Compound, Symmetry, Case, Method, Remark, Result
Sr2Ni2SnSi3, "Cm, No. 8", -, HSEsol, -, N(E) within ~0.4 eV of EF 0.330 states/eV per atom
W3O8, "P2/c, No. 13", -, r2SCAN+SOC, -, N(E) within ~0.4 eV of EF 0.383 states/eV per atom
Pd2Si, P31m, -, rMGGAC, -, N(E) within ~0.4 eV of EF 0.217 states/eV per atom
Nb2Mo6CN7, "P3m1, No. 156", "bismuth substituting for molybdenum (Bi_Mo) (site 2 of 6), doped with 4.17% bismuth", r2SCAN meta-GGA, "doubtful: the cells may differ in a second way, such as a distortion that only some of them made, so their differences needn't come from the stated change", N(E) within ~0.4 eV of EF 0.293 states/eV per atom
MgScNi4, "F-43m, No. 216", -, vdW-DF-C09, -, N(E) within ~0.4 eV of EF 0.839 states/eV per atom
Sr2MgAg3Al4, "P-4m2, No. 115", "neutral aluminum vacancy (V_Al) (site 3 of 3), supercell of 30 atoms", vdW-DF-C09, -, N(E) within ~0.4 eV of EF 0.516 states/eV per atom
As3Te4, "C2/m, No. 12", -, HSE06+D3(BJ), -, N(E) within ~0.4 eV of EF 0.220 states/eV per atom
Sr2TiTaO6, Fm-3m, "neutral Sr-on-Ti antisite, 40-atom cell", r2SCAN meta-GGA, -, N(E) within ~0.4 eV of EF 0.119 states/eV per atom
Zr4PN2, "Cmcm, No. 63", "neutral boron interstitial defect (B_i), supercell of 28 atoms", r2SCAN+rVV10, -, N(E) within ~0.4 eV of EF 0.406 states/eV per atom
NbCo4Pt, "F-43m, No. 216", "neutral platinum-on-cobalt antisite defect (Pt_Co), supercell of 24 atoms", HSE06 hybrid DFT, -, N(E) within ~0.4 eV of EF 0.365 states/eV per atom; spin polarization near the Fermi level -35.81 %; net spin magnetization integrated over the cell 26.55 μB; largest atomic spin magnetic moment 2.148 μB
NbMoPt14, "P4/mmm, No. 123", "neutral nitrogen interstitial defect (N_i), supercell of 32 atoms", r2SCAN+SOC, -, N(E) within ~0.4 eV of EF 0.801 states/eV per atom
MgZr3Pd12, "P4/mmm, No. 123", "neutral magnesium-on-palladium antisite defect (Mg_Pd) (site 3 of 5), supercell of 32 atoms", r2SCAN-L, -, N(E) within ~0.4 eV of EF 0.191 states/eV per atom
Zr3TiMoC5, Cm, "neutral C vacancy (site 5 of 5), 30-atom cell", r2SCAN+D3(BJ)-ATM, -, N(E) within ~0.4 eV of EF 0.219 states/eV per atom
ScRhGa5, P4/mmm, -, HSE06 hybrid DFT, -, N(E) within ~0.4 eV of EF 0.240 states/eV per atom
Ca2PtAl3, "P63/mmc, No. 194", "neutral aluminum-on-platinum antisite defect (Al_Pt), supercell of 36 atoms", MS-PBEl, -, N(E) within ~0.4 eV of EF 0.330 states/eV per atom
WOI3, "P42/mnm, No. 136", "neutral oxygen self-interstitial (O_i), supercell of 40 atoms", r2SCAN meta-GGA, -, N(E) within ~0.4 eV of EF 0.516 states/eV per atom